Computed values

crystal	space group	system	functional	remark	result
NpO2F2	-	sheet, two layers, parallel, O over O	HSE03	-	calculated band gap E$_g$ 3.20 eV
BeHgSi$_2$As$_4$	I-4, tetragonal	-	HSE06	-	formation energy from the elements -0.16 eV per atom
LuTaS$_4$	P2/m, monoclinic	-	r²SCAN+rVV10	doubtful: it includes the strain energy of another functional's geometry	formation energy from the elements -1.60 eV per atom
ordered RbIn$_{0.5}$Ga$_{0.5}$AsH	P3m1, trigonal	1 + 1 superlattice	optB88-vdW	-	calculated band gap E$_g$ 0.26 eV